Simulation summary

MnGa2Al6 (space group P-62m) by LAK (remark: doubtful) -> density of states within about 0.2 eV of the Fermi energy 0.293 states/eV per atom
SrPtGa2 (space group R-3m) by rVV10 -> density of states within about 0.2 eV of the Fermi energy 0.791 states/eV per atom, average vF 4.369 10⁵ m/s
WVSiGe3 (space group Amm2) by r²SCAN -> density of states within about 0.2 eV of the Fermi energy 0.340 states/eV per atom, direction-averaged Drude plasma frequency 3.808 eV, orientationally averaged ρλ figure of merit 16.83 10⁻¹⁶ Ω m²
InBiOTe (space group Cmme), pressurized to 1.5 GPa by optB86b-vdW -> density of states within about 0.2 eV of the Fermi energy 0.440 states/eV per atom
MgRhZn (space group Pm) by r²SCAN -> density of states within about 0.2 eV of the Fermi energy 0.319 states/eV per atom
ScPtPdIn (space group F-43m) by r²SCAN -> density of states within about 0.2 eV of the Fermi energy 0.446 states/eV per atom, average vF 7.075 10⁵ m/s, direction-averaged Drude plasma frequency 5.959 eV, orientationally averaged ρλ figure of merit 10.20 10⁻¹⁶ Ω m²
Zr2As (space group I4/mmm) by r²SCAN -> density of states within about 0.2 eV of the Fermi energy 0.569 states/eV per atom
RhCu (space group Amm2) by r²SCAN+rVV10 -> density of states within about 0.2 eV of the Fermi energy 1.273 states/eV per atom